First-principles data

When hexagonal AgMg$_3$ (0001) in No. 194 (9.7 Å thick film) is calculated with EAM (force field), the surface energy is 0.51 J/m2. When the (001) surface of rock-salt HfN in Fm-3m (4.5 Å film) is calculated with MACE-MPA-0 (machine-learned potential), the surface energy is 1.33 J/m2.